According to r²SCAN-D4//ωB97X-D3(BJ), the gas-phase dissociative ionization e⁻ + NbMe5 → NbMe4 + CH3⁺ + 2 e⁻ (remark: not checked against measurements) has a thermochemical threshold energy at 0 K of 11.99 eV. At the r²SCAN+rVV10 level, an MFM capacitor at V = 0 (film: Pca21 Hf0.5Zr0.5O2 (001), both electrodes: TiC (111) with C termination) (8 cation planes thick, ordered alloy, rock-salt TiC strained to fit the film, single domain, polarization counted from cubic fluorite, at the interface that the polarization points away from) (remark: not checked against measurements; an electrode reconstructed; an interface reacted) shows a distance from the film's outermost cations to the electrode's first plane of 1.64 Å, a buckling of the electrode's first plane of 0.49 Å, a Bader charge of the nearer half of the electrode of 2.59 e/nm², a mean Bader charge of the film's outermost O of -1.26 e and a greatest height of the film's O beyond its outermost cations of 2.05 Å. According to BEEF-vdW on rev-vdW-DF2 geometries, an ordered monolayer of the thiol C6H6S (R-SH → RS* + ½ H2, R = phenyl) on bare Mo(110) substrate (remark: not checked against measurements; a small difference, which magnifies errors) has a reaction energy per added molecule (on going from 3.58 to 4.09 per nm², negative if favourable) of -2.8 eV and a reaction energy per added molecule (on going from 4.09 to 4.77 per nm², negative if favourable) of -2.1 eV. At the a collision-limit estimate on r²SCAN-D4//PBE0-D3(BJ) level, the gas-phase reaction SiMe3(NEt2) → SiMe2(NEt2) + Me (remark: not checked against measurements) shows a log10 of an upper bound on the high-pressure rate constant in s⁻¹ (200 °C) of -19.6, a log10 of an upper bound on the high-pressure rate constant in s⁻¹ (300 °C) of -13.0 and a log10 of an upper bound on the high-pressure rate constant in s⁻¹ (400 °C) of -8.3. According to RPBE on r²SCAN geometries, 1/3[-12-10](10-10) slip in Ti (titanium) (space group #194) (3% compressive strain normal to the plane, including the work done against the constant normal stress) (remark: not checked against measurements) has a unstable stacking fault energy (relaxed only along the normal) of 398 mJ/m². At the ωB97M-V//ωB97X-D3(BJ) level, gas-phase fragmentation of the IrF3Cl⁻ anion to Cl⁻ and neutral IrF3 (remark: not checked against measurements) shows a dissociation energy at 0 K of 3.67 eV. At the r²SCAN+rVV10 level, the reaction Si-CH3 + CH3OH → Si-OCH3 + CH4 of one molecule with one Si-CH3 bond in amorphous organosilicate dielectric (SiCOH) averaging 0.67 methyl groups per silicon atom (simulated as Si27C18O45H54) (one representative site, d(Si–C) = 1.83 Å, attacked Si bound to 3 O + 1 C, leaving C to 3 H + 1 Si, ∠Si–C–X = 108°, 111°, 113°) (remark: the glass is a bond-switching model) shows a zero-point correction to the energy of the molecule beside the bond before it reacts (relative to the free gas and the empty glass) of 0.08 eV, a zero-point correction to the transition-state energy (relative to the free gas and the empty glass) of -0.07 eV and a zero-point correction to the reaction energy (from the free gas and the empty glass, with the by-product removed to the gas) of -0.02 eV. According to rev-vdW-DF2//r²SCAN+rVV10, the reaction O-H* + SiH3(NSi2H6) → O-SiH2(NSi2H6)* + H2 on a-SiO2 with an OH site density of 4.1 sites/nm² (A = 1.45 nm² per cell) (remark: r2SCAN+rVV10 missed its lab check on barriers; one patch of a glass that a learned potential made; the slab has a lower form) has an activation barrier (from the adsorbed state) of 1.45 eV and a transition-state energy (relative to the separated reactants) of 0.78 eV. According to scalar-relativistic Hartree-Fock, an isolated neutral Lu–Ir atom pair (lowest state found, referenced to the free atoms) (remark: not checked against measurements; lacks spin-orbit coupling, which matters here) has an interaction energy (1.1 Å apart) of 162.9 eV, an interaction energy (1.2 Å apart) of 99.27 eV, an interaction energy (1.3 Å apart) of 60.45 eV, an interaction energy (1.4 Å apart) of 36.41 eV, an interaction energy (1.5 Å apart) of 21.53 eV and an interaction energy (1.6 Å apart) of 12.43 eV. At the RPBE//rev-vdW-DF2 level, the surface reaction SiClI3(a) → SiI3(a) + Cl(a) on the Si termination of TiSi(210) (unit cell axes b < c < a) (remark: an adsorbate has partly split; an earlier saddle may be higher; it probably has a faster way to split; no saddle was found on the path) shows an energy of the proposed path's top above the adsorbed reactant of 0.59 eV. According to scalar-relativistic ωB97M-V, an isolated neutral Si–Cl atom pair (lowest state found, referenced to the free atoms) (remark: not checked against measurements) has an interaction energy (0.9 Å apart) of 101.7 eV, an interaction energy (1 Å apart) of 68.56 eV, an interaction energy (1.1 Å apart) of 44.28 eV, an interaction energy (1.2 Å apart) of 27.00 eV, an interaction energy (1.3 Å apart) of 15.25 eV and an interaction energy (1.4 Å apart) of 7.512 eV. At the ωB97M-V//ωB97X-D3(BJ) level, the gas-phase dissociative ionization e⁻ + Si2H5(NiPr2) → SiH3SiH2NCH(CH3)2⁺ (rearranged) + iPr + 2 e⁻ (parent molecule: (diisopropylamino)disilane) (remark: not checked against measurements) shows a thermochemical threshold energy at 0 K of 7.99 eV.